First-principles data

Sr$_2$ZrPbO$_6$ (space group P4/mmm, no. 123) / DFT (r2SCAN) / average volume per atom 15 Å^3/atom
CoPt3Si4 (space group Pm), +1.5% biaxial strain in the (001) plane / PET-OMat-S (machine-learned potential) / average volume per atom 15 Å^3/atom
Pt$_4$GeSi (space group C2/m, no. 12) / DFT (PBEsol) / average volume per atom 16 Å^3/atom
spinel Mn$_2$GaO$_4$ / PBE+U / average volume per atom 11 Å^3/atom